the gas-phase dissociative electron attachment e⁻ + MoCp(NH2) → Mo(NH2)⁻ + Cp was studied in r²SCAN-D4//ωB97X-D3(BJ) (remark: not checked against measurements), where its thermochemical onset at 0 K equals 3.18 eV.
Within r²SCAN+rVV10, CF2 adsorbed on silicon (100)-(2×1) terminated with one H per dimer atom (coverage 0.85 per nm², intact) (remark: at best metastable, as a reacted form is lower in r2SCAN+rVV10) is found to have a surface preparation energy (distortion to the adsorption geometry) of 0.01 eV, an E(adsorbate in adsorbed geometry) − E(relaxed free adsorbate) of 0.00 eV, an interaction energy of adsorbate and substrate frozen in their adsorbed geometries of -0.21 eV, a non-local van der Waals contribution to the adsorption energy of -0.13 eV, an adsorption ΔZPE of 0.02 eV and a highest adsorbate harmonic frequency of 1203 cm⁻¹.